Calculated properties

Calculations on the (110) surface of TiTa4W5 (P4/mmm) (9.0 Å film) with DFT-PBEsol yield a surface energy of 2.99 J/m². With PBEsol+D3, we obtain for the (11-20) facet of BaCu$_{2}$Se$_{2}$ (P-3m1) (t$_{film}$ = 4.2 Å) (remark: doubtful: it includes the strain energy of another functional's geometry) a surface energy of 0.44 J/m².